Simulation summary

Calculations on rock-salt tantalum nitride with DFT (PBEsol) (remark: doubtful) yield an electronic density of states near the Fermi level (within about 0.2 eV) of 0.368 states/eV per atom.

With DFT (PBE), we obtain for tetragonal La2CoO4 in I4/mmm (spins ferromagnetic) (remark: doubtful) a spin polarization P close to the Fermi level of -52.37 %.